DFT results

Within r2SCAN+rVV10, TiF4 adsorbed on the α-quartz SiO2 (0001) surface (9.7 geminal silanols nm⁻²) (coverage 0.70 per nm², intact) is found to have a deformation energy of the surface of 0.79 eV, an adsorbate distortion energy of 0.90 eV, an interaction energy of the strained adsorbate and surface in the distortion/interaction analysis of -2.61 eV, a ΔEc,nl on adsorption (nonlocal dispersion term) of -0.26 eV, a ΔZPVE upon adsorption of 0.03 eV and a largest harmonic wavenumber of the adsorbed species of 751 cm^-1.